Computed values

* Ga2Te2ClI in #10, two-dimensional (2D) nanosheet, 2-layer: PBE+D3(BJ) conduction band minimum below the vacuum level 4.06 eV
* GeBi2S2Te2, Se at the S position (6-fold site) in a sheet, substitution level 1/8: GGA-PBEsol (remark: doubtful) conduction band minimum below the vacuum level 5.19 eV